Formula, Symmetry, System, Functional, Remark, ΔEf [eV]
SnGe13, Imm2, "neutral Sn-on-Ge antisite (site 6 of 7), 28-atom cell, Ge-rich", PET-OMAD-S (machine-learned potential), -, -0.01
L12 scandium trialuminide, -, "neutral Sc-on-Al antisite defect (Sc_Al), in the scandium-rich limit, using a cell of 32 atoms", rev-vdW-DF2, doubtful: it includes the strain energy of another functional's geometry, 0.03
Ir₆TaZr, #123, "neutral missing Ir atom (v_Ir) (site 1 of 2), 32-site supercell, all Δμ = 0 relative to the elemental phases", DFT-LDA, -, 3.33
Ge₄LaRh₂Y, #12, "neutral interstitial Ge (Geᵢ), 32-site supercell, all Δμ = 0 relative to the elemental phases", PET-MAD-S 1.6 (machine-learned potential), -, 0.97
La2Ag4ZnGa3, P-4m2, "neutral Ga vacancy (4-fold site), 30-atom cell, from the pure elements", DFT-LDA, doubtful: it includes the strain energy of another functional's geometry, 1.82
RhTaZr₂, #123, "neutral Rh-on-Zr antisite defect (Rh_Zr), 32-site supercell, all Δμ = 0 relative to the elemental phases", MACE-MPA-0 (machine-learned potential), -, -0.26
ScHfMo4, F-43m, "neutral Mo-on-Hf antisite, 24-atom cell, from the pure elements", DFT-LDA, doubtful: it includes the strain energy of another functional's geometry, 1.45
BeCdSn2As4, I-42m, "neutral Be vacancy, 32-atom cell, from the pure elements", r2SCAN meta-GGA, -, 2.25
PtS₃SeTi, #8, "neutral Ti-on-Pt antisite defect (Ti_Pt), 36-site supercell, all Δμ = 0 relative to the elemental phases", r2SCAN+D3(BJ), -, -3.05
MnNb₅, #123, "neutral missing Mn atom (v_Mn), in the niobium-rich limit, using a cell of 24 atoms", DFT (PBEsol), -, 2.30
Ga₂PSb, #1, "neutral missing Ga atom (v_Ga) (site 5 of 6), 24-site supercell, all Δμ = 0 relative to the elemental phases", optPBE-vdW, doubtful: it includes the strain energy of another functional's geometry, 1.93
TiMoCN, P-3m1, "neutral Ti-on-Mo antisite, 32-atom cell, from the pure elements", r2SCAN meta-GGA, -, -1.25
BCaPt₃, #187, "neutral interstitial N atom (Nᵢ), 30-site supercell, all Δμ = 0 relative to the elemental phases", HSE06 hybrid DFT, doubtful: it includes the strain energy of another functional's geometry, 2.35
AuCu5Sn4Bi2, P3m1, "neutral Sn vacancy (site 2 of 4), 36-atom cell, from the pure elements", r2SCAN meta-GGA, -, 1.00
O₈SiTi₂Zr, #65, "neutral missing O atom (v_O) (next to 1 Si and 2 Ti), 48-site supercell, all Δμ = 0 relative to the elemental phases", r2SCAN meta-GGA, doubtful, 4.34
CoNi₅Si₆, #25, "neutral Ni-on-Co antisite defect (Ni_Co), 48-site supercell, all Δμ = 0 relative to the elemental phases", SevenNet-0 (machine-learned potential), -, 0.01